## TaSbO4 [#14]
r2SCAN, of the electrons alone, at long wavelengths results
refractive index: 2.176
birefringence: 0.154
measured: TaSbO4 (stibiotantalite, Pna21): refractive index = 2.39 (single crystal, at 589 nm, least principal value), size of the birefringence = 0.08 (single crystal, at 589 nm)

## Zr2Sn [#194]
DFT-r2SCAN results
phonon-limited resistivity at 300 K along the best direction in r2SCAN: 28.05 μΩ cm
ratio of the highest to the lowest resistivity by direction in r2SCAN: 3.24
phonon-limited resistivity at 77 K by Ziman's formula in r2SCAN: 8.29 μΩ cm
rise of the phonon-limited resistivity with temperature at 300 K in r2SCAN: 0.36 % per K
Drude lifetime of the electrons at 300 K in r2SCAN: 33.5 fs
plasma energy in r2SCAN: 1.68 eV

## LiBeBr3 [C2/c]
DFT-r2SCAN results
electronic permittivity: 3.31

## ordered Mg0.75Cd0.25O [#65]
a calculation of effective masses (r2SCAN on HSE06's structure, without spin-orbit coupling) results
mean hole mass: 1.31 mₑ
density-of-states mass of the electrons: 0.31 mₑ
electron mass in the lightest direction: 0.31 mₑ
electron mass in the heaviest direction: 0.33 mₑ
electrons' distance to the next band at their edge: 3.88 eV
density-of-states mass of the holes: 4.96 mₑ